First-principles data

DFT-r2SCAN predicts that tetragonal Ge2Si (I-4m2, No. 119) (ε_biax = +2% in the (001) plane) has a unit cell dimension a of 4.030 Å, a c lattice constant of 16.51 Å, a crystal density of 4.294 g/cc, a mean distance to the closest neighbouring atom of 2.433 Å, a smallest first-neighbour distance of germanium of 2.426 Å and a largest Ge–ligand distance in the first coordination shell of 2.463 Å.

PET-OMat-S (machine-learned potential) predicts that tetragonal Fe9Co5Ni2 (P4/mmm, No. 123) (under uniaxial strain of -3.6% in the [100] direction) has a strain-induced change in total energy of 4.041 meV atom⁻¹ and a σ (uniaxial, tension positive) of -3.252 GPa.

DFT-PBEsol predicts that monoclinic ordered Ga0.6Al0.4P0.4Sb0.6 (Cm, No. 8) has a mean P-site bond distance (CN = 4) of 2.403 Å.

DFT-PBE gives tetragonal Sr2MnVO6 (P4/mmm, No. 123) (constrained to the Ca2MnVO6 lattice) a density of states within about 0.2 eV of the Fermi energy of 0.211 states/eV per atom, an electron spin polarization in an energy window around EF of -27.22 % and a maximum spin magnetic moment on a single atom of 2.673 Bohr magnetons.